Calculated properties

crystal; system; theory; d_min(O_ads-Hf_surf) [Å]; H-bond distance (shortest), adsorbate O-H donor, H···O acceptor [Å]; largest adsorption-induced change in O-H bond length [Å]
BuOH adsorbed on hydroxylated monoclinic HfO2(-111), with 2.3 terminal OH and 2.3 bridging OH per nm²; coverage 0.76 per nm², intact; r2SCAN+rVV10; 2.26; 1.65; 0.044